Computed values

formula & symmetry & system & functional & remark & surface energy γ [J/m^2] \\
\hline
monoclinic AgAl$_3$Ga$_2$(010) surface & #12 & 4.3 Å thick film & HSE06 & doubtful: it includes the strain energy of another functional's geometry & 0.8 \\
TiIn & Pmma & (001) surface, 10.2 Å film & r2SCAN+SOC & - & 1.2 \\
hexagonal CoGeNi(10$\bar{1}$0) surface & #189 & 5.7 Å thick film & r2SCAN+rVV10 & doubtful: it includes the strain energy of another functional's geometry & 1.9 \\
ZrCoSi3 & Cmmm & (100) surface, 3.8 Å film & PBEsol+SOC & doubtful: it includes the strain energy of another functional's geometry & 2.0 \\
Nb2Sn3 & Cmce & (001) surface, 7.1 Å film & PBEsol & - & 1.6 \\
tetragonal LaNiO$_4$Sr(100) surface & #107 & 9.5 Å thick film & optPBE-vdW & doubtful: it includes the strain energy of another functional's geometry & 1.3 \\
tetragonal AuCu$_2$(110) surface & #139 & 8.6 Å thick film & r2SCAN+SOC & doubtful: it includes the strain energy of another functional's geometry & 1.2 \\
monoclinic Au$_3$Bi$_2$In$_2$(001) surface & #12 & 11.5 Å thick film & r2SCAN & - & 0.3 \\